Calculated properties

DFT-PBEsol gives monoclinic Mg3Sc2Co2 (C2/m, #12) an average nearest-neighbor distance at the 15-coordinate Sc site of 3.102 Å.